Calculated properties

| crystal | space group | system | functional | remark | result |
|---|---|---|---|---|---|
| alpha-WC | - | - | BEEF-vdW | - | density of electronic states g(E) within roughly 0.2 eV on either side of the Fermi level 0.143 states/eV per atom; total energy with respect to the P4/nmm structure -420.4 meV per atom |
| COSe | R3m | +4.5% biaxial strain parallel to (10-10) | r2SCAN+D3(BJ) | doubtful | electron effective mass 1.67 m_e |
| WMo$_{3}$S$_{2}$Te$_{6}$ | Imm2 | - | MS2 | doubtful | m$_{h}$* (harmonic average over directions) 0.749 m_e |
| WPtCu intermetallic | I4mm | - | LDA | - | theoretical VBM–CBM gap 0.00 eV |